{"compound": "Ba2GaSn3(20-1) surface", "space_group": "Cm", "system": "outermost layer Sn, subsurface Ba and Ga", "method": "r2SCAN meta-GGA", "E_vac − EF [eV]": 3.6}
{"compound": "BaAu2GeS4", "space_group": "C2221", "system": "(001) surface, ending in half a plane of Ba over S, from the bulk band edges", "method": "r2SCAN meta-GGA", "ionization energy [eV]": 3.9}
{"compound": "orthorhombic barium fluoride", "system": "Na atom occupying a Ba lattice site", "method": "r2SCAN with HSE06 band edges", "remark": "further charges may be stable", "E_ZPL (electron capture, initial charge 0) [eV]": 6.74, "E_rel (e⁻ capture at q = 0) [eV]": 2.78, "average phonon energy for electron capture in charge state 0 [meV]": 47, "lower bound to the Huang-Rhys S factor for electron capture at a centre in charge state 0": 58.9, "classical NMP barrier (e⁻ capture, initial charge state 0) [eV]": 1.42, "emission peak energy for radiative electron capture in charge state 0 [eV]": 3.97}
{"compound": "Ge2MoF8", "space_group": "P-1", "method": "r2SCAN+U+rVV10", "calculated E_gap [eV]": 1.9}
{"compound": "Ca3Mn2Si3O12", "space_group": "I41/a", "system": "(001) surface, ending in half a plane of CaSi over O, from the bulk band edges", "method": "r2SCAN+U", "ionization energy [eV]": 6.0}
{"compound": "NbNiTe5", "space_group": "Cmcm", "system": "(021) surface, ending in Te over Te, Ni and Te and, on the other side, ending in Te over NbTe", "method": "r2SCAN+rVV10", "surface energy averaged over both terminations [J/m2]": 0.41, "directionally averaged mean tensile surface stress f [N/m]": 0.3}
{"compound": "RuSi2(001) surface", "space_group": "Cmce", "system": "outermost layer 2 Si, subsurface 2 Ru, from the bulk band edges", "method": "r2SCAN meta-GGA", "electron affinity (EA) [eV]": 3.8}
{"compound": "Ca2MgAs2", "space_group": "Cmc2_1", "system": "Ca self-interstitial", "method": "r2SCAN+rVV10 with HSE06 band edges", "remark": "further charges may be stable", "(+1/+2) thermodynamic transition level above the valence band edge [eV]": 1.71, "(+1/+2) thermodynamic transition level below the conduction band edge [eV]": 0.19}
{"compound": "Gd2Si2O7", "space_group": "Pnma", "system": "(010) surface, ending in Gd over 2 O, from the bulk band edges", "method": "r2SCAN meta-GGA", "electron affinity (EA) [eV]": -0.6}
{"compound": "Ca2SiSe4(100) surface", "space_group": "Pnma", "system": "outermost layer Ca, subsurface 2 Se, from the bulk band edges", "method": "r2SCAN+rVV10", "electron affinity (EA) [eV]": 0.6}
{"compound": "RhCuGa2(001) surface", "space_group": "Cmme", "system": "outermost layer Ga, subsurface Rh", "method": "r2SCAN meta-GGA", "E_vac − EF [eV]": 5.0}
{"compound": "silver aluminum telluride(102) surface", "space_group": "I-42d", "system": "outermost layer Te, subsurface Ag2Al2Te2", "method": "r2SCAN+rVV10", "Δz of surface Te (positive away from the slab center) [Å]": 0.46}
{"compound": "SrNiF6", "space_group": "R-3m", "system": "Y on Sr's site", "method": "HSE06 hybrid DFT", "remark": "further charges may be stable", "(0/+1) thermodynamic transition level above the valence band edge [eV]": 2.25, "(0/+1) thermodynamic transition level below the conduction band edge [eV]": 1.68}
{"compound": "ordered Ba0.8Sr0.2SnO3(102) surface", "space_group": "P4/mmm", "system": "outermost layer SrO, subsurface SnO2, from the bulk band edges", "method": "HSE06 hybrid DFT", "ionization energy [eV]": 5.8}
{"compound": "ZnCdTe (Zn content 50%)", "space_group": "P6_3mc", "system": "disordered solid solution", "method": "HSE06 hybrid DFT", "calculated E_gap [eV]": 1.9}
{"compound": "double perovskite Ba2DySbO6", "system": "F atom occupying an O lattice site", "method": "r2SCAN with HSE06 band edges", "remark": "4f levels left out", "(−1/+1) thermodynamic transition level above the valence band edge [eV]": 4.17, "(−1/+1) thermodynamic transition level below the conduction band edge [eV]": 1.47}
{"compound": "α-aluminum fluoride", "system": "O atom occupying a F lattice site", "method": "r2SCAN with HSE06 band edges", "free-to-bound emission linewidth at 300 K (electron capture in charge state 0) [eV]": 0.92}
{"compound": "Mg2NF", "space_group": "I41/amd", "system": "S on F's site", "method": "HSE06 hybrid DFT", "remark": "further charges may be stable", "(−1/0) thermodynamic transition level above the valence band edge [eV]": 0.92, "(−1/0) thermodynamic transition level below the conduction band edge [eV]": 2.68}
{"compound": "strontium zirconate", "space_group": "Pnma", "system": "Zr self-interstitial", "method": "r2SCAN with HSE06 band edges", "remark": "further charges may be stable", "ZPL energy for hole capture by the +2 charge state [eV]": 4.14, "E_rel (h⁺ capture at q = +2) [eV]": 0.92, "luminescence band maximum for radiative capture of a hole by the defect with charge +2 [eV]": 3.22, "photoluminescence linewidth at 300 K for recombination of a valence-band hole with the defect in charge state +2 [eV]": 0.59}
{"compound": "Sc3HfAl8", "space_group": "R3m", "system": "(0001) surface, ending in Sc over Al, Sc, 3 Al and Hf", "method": "r2SCAN meta-GGA", "E_vac − EF [eV]": 3.5}
{"compound": "ZnMo2O4", "space_group": "Fd-3m", "method": "r2SCAN+U", "nearest-neighbour Zn–O distance [Å]": 1.98, "nearest-neighbour Mo–O distance [Å]": 2.14}
{"compound": "alpha-bismuth oxide", "space_group": "P2_1/c", "system": "Zr atom occupying a Bi lattice site, site 4e at 0.46 0.54 0.72", "method": "r2SCAN with HSE06 band edges", "remark": "further charges may be stable", "photoluminescence linewidth at 300 K for recombination of a valence-band hole with the defect in charge state -1 [eV]": 0.65}
{"compound": "double perovskite Ba2ScTaO6", "system": "Sc antisite on the Ta site", "method": "r2SCAN with HSE06 band edges", "remark": "further charges may be stable", "(−2/−1) thermodynamic transition level above the valence band edge [eV]": 0.90, "(−2/−1) thermodynamic transition level below the conduction band edge [eV]": 3.76}
{"compound": "α-tellurium dioxide", "system": "F atom occupying an O lattice site", "method": "r2SCAN with HSE06 band edges", "(−1/+1) thermodynamic transition level above the valence band edge [eV]": 2.82, "(−1/+1) thermodynamic transition level below the conduction band edge [eV]": 1.33}